DFT results

Compound & System & Functional & Remark & gas-phase electronic energy term in the Gibbs free energy barrier ΔG‡ at 25 °C [kJ mol⁻¹] & Continuum solvation term of the activation Gibbs energy ΔG‡ at 25 °C [kJ mol⁻¹] & Zero-point vibrational energy (ZPVE) contribution to the Gibbs energy of activation at 25 °C [kJ mol⁻¹] & Thermal enthalpy contribution to ΔG‡ at 25 °C [kJ mol⁻¹] & -TΔS term in the Gibbs free energy barrier at 25 °C [kJ mol⁻¹] \\
\hline
the aqueous cleavage of the Zr-O bond of Zr(OH)3-OZr(OH)3 (a cluster model of ZrO2) by acid hydrolysis with H3O⁺ & no further explicit waters, etchant at 1 mol/L, hydrolysis & ωB97M-V/SMD//B3LYP-D4 & this method missed its lab check; the metal has fewer neighbors than in many solids, so may react far more easily than its film; the metal may hold too few waters; with so few waters the barrier may be far off; ωB97M-V's barriers on metals are below measured ones; forms with a further bridge, which can be much lower, were left out & 101.4 & -34.1 & -7.7 & -2.0 & 3.4 \\
aqueous cleavage of the Si-C bond of Si(OH)-CH2 at a corner of the cage Si4(CH2)6, whose other corners bear H (a cluster model of SiC) by water & 3 further explicit waters, in pure water, dissociative path & ωB97M-V/SMD//B3LYP-D4 & this method missed its lab check & 167.8 & -1.6 & -4.7 & -1.5 & 48.5 \\
the aqueous oxidation of the Si-Si bond of SiH(OH)-SiH2 in the ring SiH(OH)(SiH2)3 (a cluster model of amorphous silicon) by HO2⁻ & 3 further explicit waters, etchant at 1 mol/L, multistep oxidation & ωB97M-V/SMD//B3LYP-D4 & this method missed its lab check & 35.7 & 3.8 & -0.7 & -1.5 & 4.4 \\
the aqueous cleavage of the Si-N bond of Si(NHSiH3)2(NH2)-NHSiH3 (a cluster model of silicon nitride) by two HF & 3 further explicit waters, etchant at 1 mol/L, its parts already together, associative path & ωB97M-V/SMD//B3LYP-D4 & this method missed its lab check; ωB97M-V's Si-N barriers are far below those from measured etch rates & 24.7 & 17.1 & -6.8 & 0.1 & -0.8 \\
wet-etch step in which aqueous NH$_{2}$O⁻ breaks the Ge-Si bond of the SiGe cluster model Ge(SiH$_{3}$)$_{3}$-SiH$_{3}$ & 3 further explicit waters, etchant at 1 mol/L, direct path with no adduct & ωB97M-V/SMD//B3LYP-D4 & this method missed its lab check; rough, as its top isn't a saddle; ωB97M-V's barriers for Ge and SiGe are far above those from measured etch rates & 67.0 & 21.1 & 1.2 & 4.9 & 43.0 \\
NH$_{3}$-promoted hydrolytic scission of the Si–O bond of Si(OH)$_{2}$-O in the cyclic cluster Si(OH)$_{2}$O(SiH$_{2}$O) modelling strained SiO$_{2}$, in water & 3 further explicit waters, etchant at 1 mol/L, associative path & ωB97M-V/SMD//B3LYP-D4 & this method missed its lab check & -42.7 & 2.4 & 9.4 & -2.2 & 55.7 \\
aqueous etching of the Si-Si bond of an edge SiF$_{2}$-Si on a ten-atom silicon cage capped with H (a cluster model of a (100) silicon face) by neutral HF with H$_{3}$O⁺ & 3 further explicit waters, etchant at 1 mol/L, its parts already together, associative path & ωB97M-V/SMD//B3LYP-D4 & this method missed its lab check; B3LYP-D4 and ωB97M-V disagree, so the saddle may be misplaced & 100.6 & -63.7 & 1.2 & 1.0 & 54.0 \\
the aqueous cleavage of the Si-C bond of SiF3-CH2Cl (a cluster model of a low-k film, as made or after a plasma) by OH⁻ & 3 further explicit waters, etchant at 1 mol/L, associative path & ωB97M-V/SMD//B3LYP-D4 & this method missed its lab check & 144.0 & -13.1 & -10.0 & -3.8 & 8.4 \\
H$_{3}$PO$_{4}$-facilitated water attack on cluster-modeled SiGe (SiH$_{2}$(GeH$_{3}$)-OH) with Si-O bond rupture in an aqueous medium & 3 further explicit waters, etchant at 1 mol/L, associative path & ωB97M-V/SMD//B3LYP-D4 & this method missed its lab check & 1.2 & -8.3 & 13.4 & 0.4 & 52.3 \\
cleavage of Si-O in Si(OH)$_{3}$-OB(OH)$_{2}$ (cluster model for borosilicate glass) by HF$_{2}$⁻/NH$_{4}$⁺ in aqueous media & 3 further explicit waters, etchant at 1 mol/L, its parts already together, associative path & ωB97M-V/SMD//B3LYP-D4 & this method missed its lab check & -69.3 & 34.2 & 12.3 & -5.8 & 66.4 \\
the aqueous cleavage of the Si-N bond of SiF3-N(SiH3)2 (a cluster model of silicon nitride) by acid hydrolysis with H3O⁺ & no further explicit waters, etchant at 1 mol/L, associative path & ωB97M-V/SMD//B3LYP-D4 & this method missed its lab check; with so few waters the barrier may be far off; ωB97M-V's Si-N barriers are far below those from measured etch rates & -37.2 & 90.9 & 2.8 & -1.6 & 39.0 \\
aqueous Al(OH)$_{2}$(H$_{2}$O)-PH$_{2}$ + HBr reaction (Al–P cleavage, AlP cluster model) & 3 further explicit waters, etchant at 1 mol/L, its parts already together, a path on which the metal first binds the new group & ωB97M-V/SMD//B3LYP-D4 & this method missed its lab check; the metal has fewer neighbors than in many solids, so may react far more easily than its film; the metal may hold too few waters; ωB97M-V's barriers on metals are below measured ones & 27.8 & 4.6 & 3.5 & -3.9 & 8.7 \\
water attack on cluster-modeled InP (In(OH)$_{2}$(H$_{2}$O)-PH$_{2}$) with In-P bond rupture in aqueous solution & no further explicit waters, etchant at 1 mol/L, hydrolysis & ωB97M-V/SMD//B3LYP-D4 & this method missed its lab check; the metal has fewer neighbors than in many solids, so may react far more easily than its film; the metal may hold too few waters; ωB97M-V's barriers on metals are below measured ones & 68.0 & 17.7 & -4.5 & -5.4 & 34.1 \\
Si-Si bond of Si(OH)F-Si on an edge of an H-terminated ten-atom silicon cluster (a (100) surface model), oxidized by H$_{2}$O$_{2}$ in the presence of F⁻ in water & 3 further explicit waters, etchant at 1 mol/L, its parts already together, multistep oxidation & ωB97M-V/SMD//B3LYP-D4 & this method missed its lab check & -116.8 & 102.9 & -2.4 & 0.0 & 55.8 \\
aqueous cleavage of the Si-O bond of Si(OH)2-O in the ring Si(OH)2O(SiH2O)4 (a cluster model of SiO2) by F⁻ with NH4⁺ & 3 further explicit waters, etchant at 1 mol/L, its parts already together, associative path & ωB97M-V/SMD//B3LYP-D4 & this method missed its lab check & -58.9 & 37.9 & 13.5 & -3.1 & 65.2 \\
aqueous cleavage of the Si-O bond of Si(C(CH3)3)(CH3)2-OSiH3 (a cluster model of a silylated oxide or low-k film) by H3PO4 & 3 further explicit waters, etchant at 1 mol/L, direct path with no adduct & ωB97M-V/SMD//B3LYP-D4 & this method missed its lab check & 10.8 & 55.0 & 6.0 & -0.8 & 56.9 \\
wet-etch step cleaving the Si-H bond of Si(GeH$_{3}$)$_{3}$-H (SiGe cluster model) with F⁻ and NH$_{4}$⁺ in water & 3 further explicit waters, etchant at 1 mol/L, its parts already together, associative path & ωB97M-V/SMD//B3LYP-D4 & this method missed its lab check & 44.1 & 20.2 & -7.7 & 4.7 & 44.0 \\
the aqueous cleavage of the In-N bond of InCl2(H2O)-NHIn(OH)2(H2O) (a cluster model of InN) by HF with H3O⁺ & 3 further explicit waters, etchant at 1 mol/L, its parts already together, a path on which the metal first binds the new group & ωB97M-V/SMD//B3LYP-D4 & this method missed its lab check; the metal has fewer neighbors than in many solids, so may react far more easily than its film; the metal may hold too few waters; ωB97M-V's barriers on metals are below measured ones; forms with a further bridge, which can be much lower, were left out & 113.4 & -42.2 & -7.4 & 0.4 & -0.6 \\
bond-cleaving attack of water, assisted by F⁻, on the Si–N bond of the Si3N4 cluster model SiF$_{3}$-N(SiH$_{3}$)$_{2}$ in the aqueous phase & 3 further explicit waters, etchant at 1 mol/L, associative path & ωB97M-V/SMD//B3LYP-D4 & this method missed its lab check; another of the molecules may react from a side branch more easily; ωB97M-V's Si-N barriers are far below those from measured etch rates & 98.1 & -33.8 & -6.4 & -5.9 & 11.9 \\